Computed values

Formula; Space group; Case; Theory; Remark; ΔE_sub [eV]
ZnSiO₃; R3m; point defect In_Zn, 1 out of 7; PBEsol; doubtful; 1.03